LDA run on NiCoTiSi6 (space group Cm) finished: average DOS within approximately ±0.4 eV of the Fermi level = 0.315 states/eV per atom
PBEsol run on NiFeB2 (space group Amm2) finished: average DOS within approximately ±0.4 eV of the Fermi level = 0.447 states/eV per atom, spin polarization P close to the Fermi level = -6.89 %, maximum local spin moment = 1.199 Bohr magnetons
LDA run on Ni3Co2Si10 (space group C2/m), neutral Co vacancy, 45 atoms/cell finished: average DOS within approximately ±0.4 eV of the Fermi level = 0.247 states/eV per atom
r²SCAN+D4 run on CsCl-type TlCa (space group Pm-3m), neutral H at an interstitial site, 32 atoms/cell finished: average DOS within approximately ±0.4 eV of the Fermi level = 0.437 states/eV per atom
PBE run on W3O8 (space group Cmmm) finished: average DOS within approximately ±0.4 eV of the Fermi level = 0.328 states/eV per atom
PBEsol run on HfMoN2 (space group P-6m2), neutral Hf-on-Mo antisite, 36-atom cell finished: average DOS within approximately ±0.4 eV of the Fermi level = 0.467 states/eV per atom
PBE run on Si3C (space group P3m1) finished: average DOS within approximately ±0.4 eV of the Fermi level = 0.200 states/eV per atom
PBEsol run on YCu2Er (space group Fm-3m), Zn substituting for Cu, 1 in 16 (remark: doubtful: the cells may be in different spin or electronic states, so their differences needn't come from the stated change) finished: average DOS within approximately ±0.4 eV of the Fermi level = 1.607 states/eV per atom, total spin magnetic moment of the cell = 0.061 Bohr magnetons